Simulation summary

| crystal | space group | theory | mean distance from Y to its 6 nearest neighbours [Å] |
|---|---|---|---|
| monoclinic Ge2O7Y2 | C2/m | DFT (r2SCAN) | 2.274 |